Computed values

Q: What does r2SCAN give for rock-salt cesium hydride?
A: The magnetic moment per atom is 0.00 μB/atom.

Q: What does an optimally tuned hybrid with spin-orbit coupling give for Tl2Hg4AlBr3Cl6 (P1)?
A: The calculated E_gap is 5.03 eV.

Task: estimate the r²SCANh result for Ga2SrAs2O (P6_3mc).
Answer: calculated E_gap 1.99 eV

Task: estimate the HSE06 result for In2Sr2Ba3Se6 (R-3m).
Answer: calculated smallest direct gap 1.89 eV

Task: estimate the r2SCAN result for the (100) surface plane of WLaB4 (Pbam).
Answer: surface energy γ 2.14 J m⁻²

Q: What does r2SCAN give for Sm2O4 (C2/m)?
A: The shear modulus of elasticity is 62 GPa and the Young's modulus is 164 GPa.

Q: What does r²SCAN+U give for Ti5Cr4GeO18 (P-1)?
A: The largest atom-resolved magnetic moment is 2.40 Bohr magnetons, the saturation magnetization is 0.00 T and the FM stabilisation energy against the most favourable competing order is -10 meV per magnetic atom.

Q: What does HSE06 give for BiLa3O7 (Cmcm)?
A: The cell volume per atom is 15.8 Å^3/atom.

Q: What does r²SCAN+U give for FeTi6SbO16 (Pmmm)?
A: The shear modulus of elasticity is 116 GPa and the Young's modulus is 298 GPa.

Q: What does r2SCAN give for Ni4BaF12 (Im-3)?
A: The enthalpy of formation is -2.41 eV per atom.

Task: estimate the r2SCAN result for Mo2W2Ta5B2 (Cmmm).
Answer: cell volume per atom 14.7 Å^3/atom

Task: estimate the r²SCAN+rVV10 result for P2S3 (P21/c).
Answer: magnetic moment per atom 0.00 μB/atom

Task: estimate the r2SCAN result for W7Ti2La4O27 (P-3).
Answer: magnetic moment per atom 0.00 μB/atom

Task: estimate the strained cells' levels (r²SCAN, without spin-orbit coupling) result for stannite ZnCu2SiTe4 (temperature: 900, bands: hse06, carriers: electrons, doping: 19).
Answer: electron deformation potential 4.0 eV

Task: estimate the r²SCAN+rVV10 result for GaMgSbSe (Pmn2_1).
Answer: density 4.44 g/cc, formation energy with respect to competing phases 106 meV/atom and atomization energy per atom 3.32 eV per atom

Q: What does r2SCAN give for the (001) surface plane of Te8Se (C2)?
A: The surface energy γ is 0.30 J m⁻².